First-principles data

crystal	space group	system	functional	remark	calculated VBM–CBM gap [eV]	observed
cubic ScCd	#221	on the lattice of ScRu	SCAN	-	0.00	-
Zn6WO8	Fm-3m	at 2 GPa	r2SCAN+rVV10	-	0.00	-
1T-hafnium diselenide	-	-	GW (G0W0@PBE)	-	0.97	band gap 1.13 eV
hexagonal gallium nitride (GaN)	#194	-	GW (G0W0@PBE)	-	2.43	GaN (hexagonal, P63mc): band gap 3.45 eV
tetragonal ordered Sc0.75In0.25N	#123	-	HSE06	-	1.33	-
rhombohedral TiRuO3	#161	-	r2SCAN	-	0.64	-
monoclinic ZrGeSi2O8	#6	-	mBJ	-	2.73	-
tetragonal BaCdSbF	#129	-	HSE06@PBE	-	0.84	-
tetragonal IrMn	#123	-	LDA (VWN)	not the ground state	0.00	-
LiAl2	Fm-3m	-	LDA+SOC	-	0.00	-
cubic potassium cadmium fluoride	#221	-	PBEsol+D3	-	3.04	-
tetragonal Pb2HfTaO6	#123	+1% biaxial strain in the (001) plane, other dimensions held	PBE	-	0.00	-